First-principles data

We ran PBEsol ΔSCF on r2SCAN geometries on the Ta interstitial (Ta$_{i}$) in 4H-silicon carbide (4H polytype, charge -1, atom: Si with 4 C at 1.87 to 2.03 Å and 1 Ta at 2.39 Å, 2.4 Å from the defect) (remark: such values missed their lab check; the frozen core may make Si's shifts 10 to 20% too large) and found that its Si 2p core-level shift relative to the same site in the perfect crystal is -0.64 eV and its Si 2p binding energy minus its site-averaged value in the defect-free lattice is -0.66 eV.

We ran HSE06 ΔSCF on a Si atom (bonded to 3 O at 1.62 to 1.68 Å and 1 C at 1.85 Å; 2.6 Å from the defect's centre; 0.9 Å into the amorphous SiO2 from the interface at the C face (000-1) of 4H-SiC) at an O vacancy (charge -1; spin moment 1 μB; 1.7 Å into the amorphous SiO2 from the interface at the C face (000-1) of 4H-SiC) in a stack of 4H-SiC slab with SiO$_{2}$-covered polar surfaces (remark: atoms' shifts narrowly missed their lab check; one small model of the interface; the mean of any spin-split line; the frozen core made Si's shifts 12% too large in test molecules; includes this model's interface dipole) and found that its Si 2p BE shift (reference: mean peak position inside defect-free 4H-SiC) is 1.26 eV.